{"formula": "B interstitial transport along the (011) twin in MnP-structured NiSi", "xc": "r²SCAN", "remark": "not checked against measurements", "E_segr vs the same defect in bulk NiSi (<0 = bound) [eV]": -0.50}